amorphous WO3 with 4.1 OH per nm² (a model of tungsten's native oxide) versus methylated amorphous SiO2 (a model of SiOCH), with 2.8 Si-CH3 and 1.4 OH per nm², initial uptake of tricarbonyl(2,3-dimethylbutadiene)ruthenium with no inhibitor, precursor at 10 Pa by transition-state theory on rev-vdW-DF2//r2SCAN+rVV10 (no better than guessing on published processes) (remark: this method missed its lab check on sticking probabilities; first steps on ideal surfaces, not a film's selectivity; one patch of a glass that a learned potential made; the limits are for a further step that takes 1 s or no time; the slab may have a lower form; this approach missed its lab check on selectivity; uptake on SiOCH may be too low; uptake on oxidised W may be too low) → lower bound of log10 of the oxidized-W-to-SiOCH uptake-rate ratio at 150 °C 1.8, lower bound of log10 of the oxidized-W-to-SiOCH uptake-rate ratio at 250 °C -1.2, lower bound of log10 of the oxidized-W-to-SiOCH uptake-rate ratio at 350 °C -1.4, upper limit of log10 of the uptake rate on oxidised W over that on SiOCH at 150 °C 8.3, upper limit of log10 of the uptake rate on oxidised W over that on SiOCH at 250 °C 9.1, upper limit of log10 of the uptake rate on oxidised W over that on SiOCH at 350 °C 8.2
W [Im-3m, No. 229], in compression along [110], other stresses relaxed by r²SCAN → (V − V_0)/V_0 at 11.2% strain in compression -2.4 %, (V − V_0)/V_0 at 12% strain in compression -2.3 %, (V − V_0)/V_0 at 12.5% strain in compression -2.1 %, (V − V_0)/V_0 at 13% strain in compression -1.8 %, (V − V_0)/V_0 at 14% strain in compression -0.9 %
amorphous SiO2 with 4.1 OH per nm², etch step (*O)3SiF + HCl(g) + H2O(g) → (*O)2SiClF + *OH + H2O(g) (HCl breaking the Si-O back bond, with H2O as the proton's relay), at the Si that starts bonded to F at 1.58, O at 1.60, O at 1.61 and O at 1.63 Å, whose 1.63 Å bond breaks, 1.45 nm² cell by r2SCAN+rVV10 (remark: one patch of a glass that a learned potential made; one site of one small amorphous model; the reference surface relaxed to a lower form; the surface is metastable, as it has a lower form) → slab HOMO energy vs. vacuum before the reaction step -8.31 eV, energy of the lowest unoccupied state of the initial slab, referenced to vacuum -2.09 eV, slab HOMO energy vs. vacuum after reaction, with any gas-phase product removed -8.45 eV, vacuum-aligned lowest unoccupied level of the product slab, free of gaseous products -2.23 eV
bare Cu(111), reaction HfCp(NMe2)3 → Hf(C5H5)(NMe2)2* + NMe2* (HfCp(NMe2)3 = (cyclopentadienyl)tris(dimethylamido)hafnium) at a full inhibitor layer of 1-octanethiol (bound by OctSH → C8H17S* + ½ H2; 6.1 per nm²), 1.48 nm² cell, gas at 10 Pa by transition-state theory on rev-vdW-DF2//r2SCAN+rVV10 (remark: not checked against measurements; a surface atom is drawn up, over an unknown barrier; from a constrained structure, not a true saddle; its electronic state is in doubt; with estimated vibrations) → Arrhenius activation energy of the reaction from the adsorbed state at 250 °C 4.34 eV, log10 of the first-order rate constant for reaction of the adsorbed species, in s⁻¹, at 250 °C -32.0, log10 of the reaction probability per impingement at T = 250 °C -47.8
Hf substituting for Mo in free-standing monolayer 2H-MoSe2 by HSE06 (remark: not checked against measurements) → E^f[D^0] with hcp Hf and bcc Mo as reservoirs -0.43 eV
gas-phase dissociative ionization e⁻ + MgH(tBu) → MgH + tBu⁺ + 2 e⁻ by CCSD(T)//ωB97X-D3(BJ) (remark: not checked against measurements) → thermodynamic threshold (T = 0 K) 8.94 eV
the reaction H2* → 2 H* on Ir(111) precovered with 16.5 Si per nm², 1.03 nm² cell by RPBE//rev-vdW-DF2 (remark: not checked against measurements; the surface itself rearranges; the layer has a lower arrangement that the search missed; the layer is metastable) → ΔE of reaction with adsorbates at infinite separation -1.02 eV
InGaZnO4 [P2/m, No. 10], O vacancy neighboring a N-for-O substitution (V_O–N_O), Ga and Zn ordered in rows, charge 0, spin 1/2, on the O site with 2 Ga and 2 Zn at a mean 1.99 Å and the O site with 2 Ga and 2 Zn at a mean 2.03 Å, about C1 symmetry, nucleus: In with 6 O at 2.14 to 2.22 Å, 3.6 Å from the atom with the most spin by r2SCAN on HSE06 geometries (remark: this charge is never the stable one) → integrated spin magnetization in the atom's Voronoi volume 0.004 electrons
fluorinated wurtzite ZnO(0001), with 5.6 bridging F per nm², after adsorbing 1.8 HF per nm², 1.08 nm² cell by HSE06//r2SCAN+rVV10 (remark: a rebuilt layer, which a real surface needn't reach; the polar slab has an unscreened field) → valence-band maximum (VBM) of the upper half-slab on the absolute vacuum scale -7.18 eV, CBM of the slab's upper half vs. vacuum -4.26 eV
Si [Fd-3m, No. 227], ordered substitutional alloy with As occupying 1/8 of the Si sites, neutral Si7As cell of symmetry P-43m, in tension along [111], other stresses relaxed by r²SCAN → minimum Si–As distance at maximum stress among atoms that are neighbors in the unstrained crystal 2.4 Å, maximum Si–As bond length at peak stress (bonds as defined in the unstrained crystal) 3.24 Å, min. Si-Si distance at max. stress (neighbors defined at zero strain) 2.31 Å, longest Si–Si bond length at peak stress (bonds as defined in the unstrained crystal) 2.79 Å
gaseous CF3CH2OH, name: 2,2,2-trifluoroethanol by binary-encounter-Bethe (BEB) theory on Hartree-Fock orbitals with an ωB97M-V threshold (remark: not checked against measurements) → peak position of the electron-impact ionization cross section 112 eV
gaseous GaMe2(StBu), name: (tert-butanethiolato)dimethylgallium by r2SCAN-D4//ωB97X-D3(BJ) (remark: not checked against measurements) → vertical IE 8.48 eV, IE_ad 7.92 eV, adiabatic EA 0.29 eV, vertical detachment energy of the anion 1.30 eV